At the r2SCAN level, Zn substituting for Co at the coincidence interface of Si-terminated CoSi2(111) with Ta-terminated WC-type TaN(0001) (solute at an Co site, 1.1 Å from the interface plane, 0.86 nm² of interface per solute atom, matching 7:12 surface unit cells, rotated 10.9°, TaN at -2.2% and -2.2% strain) (remark: not checked against measurements; an idealized interface, with no sites tried inside the TaN) shows an impurity segregation energy with respect to a substitutional lattice site in bulk CoSi2 (negative if bound) of -0.08 eV.
According to r2SCAN, Mg substituting for Si at the coincidence interface of Si-terminated CoSi2(111) with β-Si3N4(0001) (substituting on the most open Si site, one solute atom per 0.49 nm², matched at 4:1 surface cells, rotated by 0°, Si3N4 strained by -1.2% and -1.2%) (remark: not checked against measurements; an idealized interface, with no sites tried inside the Si3N4; depends on the coverage, as the cell is narrow) has an impurity segregation energy with respect to a substitutional lattice site in bulk CoSi2 (negative if bound) of 0.02 eV.